r2SCAN run on Nb12MoSn3 (space group Pmmm), (114) surface finished: electron work function = 3.95 eV
r2SCAN run on Nb6BeSn(111) surface (space group Pm-3) finished: electron work function = 3.77 eV
r2SCAN run on CoSe2 (cobalt diselenide) (space group Pbca), (010) slab finished: electron work function = 4.83 eV
r2SCAN run on AcNi2Ge(10-17) surface (space group R-3m), no spin finished: electron work function = 3.07 eV